## K2PdC2 (P-3m1)
r2SCAN+rVV10 results
formation energy: -0.03 eV per atom

## MgHg2Te3 (Cc)
r2SCAN+rVV10 results
formation energy: -0.44 eV per atom

## Fe7Al (I4/mmm)
r2SCAN+rVV10 results
formation energy: -0.10 eV per atom

## TiV3 (Immm)
r2SCAN results
formation energy: 0.01 eV per atom

## ScPd5Se (P4/mmm)
r2SCAN results
formation energy: -0.62 eV per atom

## half-Heusler FeTiTe
r2SCAN+rVV10 results
formation energy: -0.44 eV per atom

## Ca3Mg4Sn4 (Immm)
r2SCAN+rVV10 results
formation energy: -0.57 eV per atom

## Y3InO6 (Ia-3)
r2SCAN+rVV10 results
formation energy: -3.39 eV per atom

## BaThN2 (P63/mmc)
r2SCAN results
formation energy: -1.43 eV per atom

## NaBaNdWO6 (F-43m)
r2SCAN results
formation energy: -2.84 eV per atom

## In3PTe3 (Cm)
r2SCAN results
formation energy: -0.41 eV per atom

## MnAl2Si (P42/mnm)
r2SCAN+rVV10 results
formation energy: -0.16 eV per atom